Computed values

Formula	Case	Theory	Remark	Result
amorphous GaZnO_x (Ga/Zn = 1/1)	Ga atom (with a share of the trapped electrons; neighbours O at 1.84, 1.91 and 2.04 Å; nearest metal Zn at 2.41 Å; 4.08 Å from the defect) at interstitial H (charge -1; as a hydroxyl; nearest metals Zn at 2.2 Å, Ga at 2.5 Å, Zn at 2.5 Å, Zn at 2.7 Å and Ga at 3.0 Å)	DFT-r2SCAN	not checked against measurements; a learned potential made the glass; metals trap two of the electrons; without the cell's charged background, about 0.2 eV higher per unit of positive charge; with the core hole its sign may differ	initial-state Ga 1s binding energy relative to the average for gallium in the defect-free film -0.65 eV; initial-state gallium 1s core-electron binding energy minus that of the same atom without the defect -0.21 eV
gaseous SiH3(OH)	name: silanol	binary-encounter-Bethe (BEB) theory on G0W0 levels//ωB97X-D3(BJ)	this method missed its lab check	maximum total electron ionization cross section σ_max 6.11 Å²